Within r2SCAN on HSE06 geometries, a Mn atom occupying a Ti lattice site in rutile titanium dioxide (charge 0, spin 3/2, about D2h symmetry, nucleus: O with 1 Mn at 1.90 Å and 2 Ti at 1.93 to 2.00 Å, 1.9 Å from the atom with the most spin, mean of 4 alike) is found to have a ¹⁷O quadrupole coupling constant of -3.74 MHz and a net spin within the atom's Voronoi cell of 0.026 electrons.
A Zn atom (neighbours O at 1.95, 1.97, 2.06 and 2.12 Å; nearest metal Ga at 2.84 Å; 3.94 Å from the defect) at an O vacancy (charge +2; the missing O was bonded to 3 Ga; nearest metals Ga at 2.5 Å, Ga at 3.3 Å, Zn at 3.3 Å, Zn at 3.4 Å and Ga at 3.5 Å) in amorphous Ga-Zn oxide (Ga:Zn = 2:1) was studied in LAK ΔSCF on r2SCAN geometries (remark: not checked against measurements; a learned potential made the glass; includes a lasting rearrangement of the glass; without the cell's charged background, about 0.2 eV higher per unit of positive charge), where its ΔE<sub>B</sub>(Zn 2p) with respect to the pristine-film Zn average equals 0.63 eV.
Within HSE06 on r2SCAN geometries, InGaZnO4 (R3m) with Mn on 11.1% of the In sites (1.4×10²¹ cm⁻³) (crystal with Ga and Zn in separate layers, periodic array of neutral dopants, at the undoped r2SCAN lattice, no spin-orbit coupling) (remark: not checked against measurements) is found to have a proportion of the CBM wavefunction residing on Mn of 0.9 % and an energy of the minority-spin conduction band edge relative to the majority-spin edge of 0.012 eV.
diffusion of the pair of substitutional Si and a vacancy on Cu sites along the (101)[010] symmetric tilt grain boundary in θ-CuAl2 was studied in r2SCAN (remark: not checked against measurements; a lower structure of the clean boundary exists), where its defect segregation energy with respect to bulk CuAl<sub>2</sub> (negative = bound) equals -0.03 eV.
Within r2SCAN+rVV10, the short-circuited Ru/wz-AlN/Ru heterostructure with all layers (0001)-oriented (8 cation planes thick, hcp Ru strained to fit the film, abrupt single-domain model, with 1 N added for each outermost cation at its top interface, polarized away from the top interface) (remark: not checked against measurements; sensitive to the k-mesh in the reference capacitor) is found to have an n-type Schottky barrier shift at the top interface with respect to the stoichiometric case of 0.28 eV.
Within ωB97M-V/C-PCM//B3LYP-D4, the Si-Si bond oxidation of SiH<sub>3</sub>-SiH<sub>3</sub> (silicon cluster model) by HO<sub>2</sub>⁻ in aqueous solution (microsolvated by 4 additional H2O, c(etchant) = 1 mol/L, oxidation in multiple steps) (remark: this method missed its lab check; the change with temperature is unreliable) is found to have a log₁₀(k<sub>TST</sub>/s⁻¹) per bond (80 °C, [etchant] = 1 M) of 4.1.
Within binary-encounter-Bethe (BEB) theory on G0W0 levels//ωB97X-D3(BJ), gaseous RhHF2 (name: difluorohydridorhodium) (remark: not checked against measurements) is found to have a total electron-impact ionization cross section at 100 eV of 8.13 Å², a total electron-impact ionization cross section at 200 eV of 7.20 Å², a total electron-impact ionization cross section at 500 eV of 4.65 Å² and a total electron-impact ionization cross section at 1000 eV of 2.93 Å².
anatase TiO2 with 4 P for Ti and 1 Ti vacancy in 12 formula units (lowest arrangement found, stress-free, space group P1) was studied in DD-PBE0 on r2SCAN+rVV10 geometries (remark: not checked against measurements; the anatase cell is partly reconstructed), where its calculated band-gap energy equals 4.66 eV.
Within r2SCAN ΔSCF, a Ga atom (neighbours O at 1.86, 1.95, 1.97 and 2.09 Å; H at 1.65 Å; nearest metal Ga at 2.95 Å; 1.65 Å from the defect) at an O vacancy holding one H (charge +1; as H on metal; the missing O was bonded to 3 Ga; nearest metals Ga at 1.9 Å, Ga at 2.1 Å, Ga at 2.1 Å, Ga at 3.0 Å and Ga at 3.2 Å) in am-Ga<sub>2</sub>O<sub>3</sub> (remark: not checked against measurements; a learned potential made the glass; without the cell's charged background, about 0.2 eV higher per unit of positive charge) is found to have a ΔE<sub>B</sub>(Ga 2p) with respect to the pristine-film Ga average of -0.12 eV.
An O atom (bonded to 2 In and 1 Ga; 2.94 Å from the defect) at interstitial H (charge -1; as H on metal; nearest metals Ga at 1.7 Å, In at 2.1 Å, Ga at 2.5 Å, Ga at 3.1 Å and Ga at 3.4 Å) in amorphous In-Ga oxide (In:Ga = 1:2) was studied in HSE06 on r2SCAN geometries (remark: such values missed their lab check; a learned potential made the glass; usually not the lowest form at this charge), where its ¹⁷O NMR quadrupolar coupling parameter C_Q equals 4.23 MHz.
the reactant complex of the gas-phase protolysis Ti(N(CH3)2)3Cp + CH3OH → Ti(N(CH3)2)3(CH3O) + CpH (spin multiplicity 1) was studied in ωB97X-D3(BJ), where its hydrogen–carbon distance for the bond that the reaction forms equals 2.85 Å and its Mayer bond order for the hydrogen–carbon bond established in the course of the reaction equals 0.00.
an O vacancy near the interface of orthorhombic Hf0.5Zr0.5O2(100) on amorphous Al2O3 (5.8 Å into the orthorhombic Hf0.5Zr0.5O2 from interface 2, at a site bonded to 2 Hf + 1 Zr) was studied in HSE06 (remark: one site in one model; this method missed its lab check), where its optical charge transition level from +2 to +1 with respect to the VBM of orthorhombic-phase Hf<sub>0.5</sub>Zr<sub>0.5</sub>O<sub>2</sub>, positive upward equals 4.93 eV, its lattice relaxation energy following the vertical +2 → +1 transition equals 1.20 eV, its optical charge transition level from +1 to +2 with respect to the VBM of orthorhombic-phase Hf<sub>0.5</sub>Zr<sub>0.5</sub>O<sub>2</sub>, positive upward equals 2.50 eV, its lattice relaxation energy following the vertical +1 → +2 transition equals 1.23 eV and its ΔQ (+2/+1) equals 3.9 amu^½ Å.
the surface reaction H<sub>2</sub>* + Cl* ⟶ HCl* + H* over mixed Al–Sc-terminated Al<sub>3</sub>Sc(111) with 8.6 nm⁻² of preadsorbed Cl (A = 1.16 nm²) was studied in harmonic transition-state theory on RPBE//rev-vdW-DF2, where its log10 of the site-normalized forward rate constant in s⁻¹ at unit coverages, 200 °C equals -4.8, its log10 of the site-normalized forward rate constant in s⁻¹ at unit coverages, 300 °C equals -2.3, its log10 of the site-normalized forward rate constant in s⁻¹ at unit coverages, 400 °C equals -0.5 and its log10 of the backward rate constant in site⁻¹ s⁻¹ at 300 °C and unit coverages equals 4.4.
The O atom (of those within 4 Å) whose 1s level changes most at interstitial H (charge -1) in amorphous multicomponent oxide with In, Ga and Zn cations in a mole ratio of 2:3:1 was studied in LAK ΔSCF on r2SCAN geometries (remark: not checked against measurements; a learned potential made the glass; some sites aren't minima in HSE06; some sites include a lasting rearrangement of the glass; most sites probably have a lower form), where its 1σ spread of the O 1s core-level binding-energy shift over 32 sites equals 0.42 eV.
A Ga atom occupying a Ti lattice site in TiAlN<sub>2</sub> [I4<sub>1</sub>/amd] (ordered alloy) was studied in r2SCAN (remark: not checked against measurements), where its heat of solution of gallium (references: bulk Ga and bulk Ti) equals 3.65 eV.
Within r2SCAN with HSE06 band edges + a polaron self-interaction correction, Hf on In's site in InAl3As4 [P-43m] (an ordered alloy) (remark: this method missed its lab check on levels) is found to have a zero-phonon energy for hole capture at a centre of charge 0 of 1.64 eV, a lattice relaxation energy for hole capture by the 0 charge state of 0.09 eV and an emission FWHM at room temperature for hole capture in charge state 0 of 0.16 eV.
the gas-phase protolysis Cu(acac)2 + (CH3)3CNH2 → Cu((CH3)3CNH)(acac) + Hacac (Hacac: acetylacetone (enol), acac: acetylacetonate) was studied in collision-limit rate theory on ωB97M-V//ωB97X-D3(BJ) (remark: this method missed its lab check on rates; no saddle was found, and the real rate may be far lower), where its log10 of an upper limit on the rate constant (cm³ molecule⁻¹ s⁻¹) at 100 °C in the high-pressure limit equals -21.8, its log10 of an upper limit on the rate constant (cm³ molecule⁻¹ s⁻¹) at 200 °C in the high-pressure limit equals -18.9, its log10 of an upper limit on the rate constant (cm³ molecule⁻¹ s⁻¹) at 300 °C in the high-pressure limit equals -17.1 and its log10 of an upper limit on the rate constant (cm³ molecule⁻¹ s⁻¹) at 400 °C in the high-pressure limit equals -15.8.
The P interstitial in galena (lead sulfide) [Fm-3m] was studied in HSE06, where its P–S nearest-neighbour bond length for charge +3 equals 2.07 Å and its P–S nearest-neighbour bond length for charge -1 equals 2.06 Å.
the reaction Ti(CH3)Cl2* → Ti(CH3)Cl* + Cl* on Si/Ti-terminated Ti5Si3(0001) was studied in RPBE//rev-vdW-DF2 (remark: the program warned about an electronic state), where its activation energy from the adsorbed reactant equals 0.44 eV.
gaseous CrOCl4 (name: tetrachlorooxochromium) was studied in ωB97M-V//ωB97X-D3(BJ) (remark: spin-contaminated), where its proportion of Cl 3p character in the vertically ionised molecular orbital equals 99 % and its rms radius of the orbital vacated by ionization without geometry relaxation equals 2.1 Å.
Ba-doped m-Hf<sub>0.5</sub>Zr<sub>0.5</sub>O<sub>2</sub> (P21/c), 3.12 cat% Ba, with 1.56% compensating O vacancies (ε<sub>xx</sub> = ε<sub>yy</sub> = -2% referred to the polar phase's (001) plane, this phase's own lowest-energy orientation, one SQS realization, Zr<sub>16</sub>Hf<sub>15</sub>BaO<sub>63</sub>) was studied in r2SCAN+rVV10, where its mean q<sub>B</sub>(Ba) equals 1.52 e.
Within rev-vdW-DF2 with HSE06 band edges, Ta on Ga's site in Ga3AlP4 [P-43m] (an ordered alloy, with the pure elements as reservoirs) (remark: not checked against measurements) is found to have a formation energy with the Fermi level at midgap of 2.41 eV and an equilibrium charge state for a mid-gap Fermi level of 0.00 e.
a freestanding (111)-oriented monoclinic ZrO<sub>2</sub> (P21/c) thin film with a thickness of 6 cation layers (bare, Ti_Zr doping, 1 per 49 Å² cell, dopants in the topmost cation layer) was studied in r2SCAN on r2SCAN+rVV10 geometries (remark: not checked against measurements), where its dopant solution energy (rutile TiO<sub>2</sub> consumed, monoclinic ZrO<sub>2</sub> formed) equals 0.078 eV per Ti and its dopant-induced shift in the vacuum-level step ΔE<sub>vac</sub> (dopant side minus far side) equals 0.31 eV.
A N atom occupying an O lattice site paired with a Sr atom occupying a Hf lattice site in o-hafnium oxide [Pca2<sub>1</sub>] (0 charge state, spin-1/2, at the O site with 3 Hf neighbors at an average distance of 2.10 Å, near-C1 symmetry) was studied in HSE06 (remark: the electron may be partly the host's own), where its summed spin population Σρ(Hf) equals 0.00 electrons, its summed spin population Σρ(N) equals 0.75 electrons, its summed spin population Σρ(O) equals 0.24 electrons and its summed spin population Σρ(Sr) equals 0.00 electrons.
Within HSE06-D3(BJ), the band of the Si-O stretch of O bonded to Hf and Si (mixed with the Hf-O stretch of O bonded to Hf and Si; one mode per cell) at the reacting site before the step O-HfCl3* + H2O2 → O-HfCl2(OOH)* + HCl (earlier: HfCl4 binds at O-H and loses Cl as HCl) on α-cristobalite SiO2(101) with 4.9 single silanols per nm² (1.6 nm² cell) (remark: such values missed their lab check in r2SCAN+rVV10) is found to have a harmonic frequency of 1039 cm-1.
Within PBEsol ΔSCF on r2SCAN+rVV10 geometries, a C atom (bonded to H and 2 O) of intact adsorbed HCOOH on clean In<sub>0.5</sub>Ga<sub>0.5</sub>As(110) (surface coverage 0.69 nm⁻²) (remark: not checked against measurements; the alloy is an ordered stand-in; less sure, as electrons probably drifted into a level that the hole pulls down) is found to have a ΔBE(C 1s) vs. C bonded to H and 2 O in HCOOH(g) of -2.62 eV.
Cleavage along a (111) plane decorated with H interstitials in copper [Fm-3m] (2.01 H atoms/nm² (1 per 9 primitive in-plane cells), charge-neutral supercell, cleavage plane between atomic layers 2.06 Å apart, H in the crystal prior to cleavage) was studied in r2SCAN, where its partial charge on hydrogen from Bader analysis equals -0.27 e, its nearest H–Cu separation equals 1.827 Å and its expansion perpendicular to the sheet equals 0.02 Å.
Within HSE06, a Sn atom occupying a Zr lattice site in polar orthorhombic zirconia is found to have a Sn–O nearest-neighbour bond length for charge 0 of 2.02 Å, a displacement of Sn from the lattice site in charge state 0 of 0.08 Å, a Sn–O nearest-neighbour bond length for charge -2 of 2.19 Å and a displacement of Sn from the lattice site in charge state -2 of 0.15 Å.
Within HSE06 ΔSCF, an In atom (bonded to 4 O at 2.06 to 2.17 Å; 2.6 Å from the defect's centre; 3.0 Å into the amorphous In2O3 from the interface) at an O vacancy with 2 N in place of 2 O beside it (charge +2; 0.6 Å into the amorphous In2O3 from the interface) in a stack of non-crystalline HfO<sub>2</sub> layer over a non-crystalline In<sub>2</sub>O<sub>3</sub> underlayer (remark: atoms' shifts narrowly missed their lab check; one small model of the interface; includes a wider rearrangement of the stack) is found to have an In 3d CLS vs. mean BE inside defect-free a-In<sub>2</sub>O<sub>3</sub> of 0.66 eV.
indium arsenide [F-43m] (tensile loading in the [221] direction, uniaxial stress state) was studied in r2SCAN, where its In-As bond length (most elongated bond of this type) under a tensile strain of 0% equals 2.646 Å, its In-As bond length (most elongated bond of this type) under a tensile strain of 1% equals 2.656 Å, its In-As bond length (most elongated bond of this type) under a tensile strain of 2.5% equals 2.674 Å, its In-As bond length (most elongated bond of this type) under a tensile strain of 5% equals 2.705 Å, its In-As bond length (most elongated bond of this type) under a tensile strain of 7.5% equals 2.742 Å and its In-As bond length (most elongated bond of this type) under a tensile strain of 10% equals 2.782 Å.
Within r2SCAN on r2SCAN+rVV10 geometries, a surface W atom (bonded to 2 O and 10 W, and to N of the adsorbate; 1.1 Å below the adsorbate-free surface's top heavy atom) beside the adsorbed product of the step NH3 → NH2* + H* (NH3 dissociates at a bond to H) on W(110), with half a layer of O in threefold hollows (2×1) (coverage 0.88 per nm²) (remark: the product may have lower forms) is found to have a ground-state QTAIM charge of W of 0.91 e and a QTAIM charge of W in the presence of the core hole, including the hole's charge of 0.34 e.
initially bare 4H-SiC(11-20) after adsorption of 18.6 Cl per nm² (cell area 1.07 nm²) was studied in r2SCAN+rVV10 (remark: a rebuilt layer, which a real surface needn't reach; this method missed its lab check on level shifts), where its VBM of the upper half of the slab vs. vacuum equals -5.13 eV and its CBM of the slab's upper half vs. vacuum equals -4.12 eV.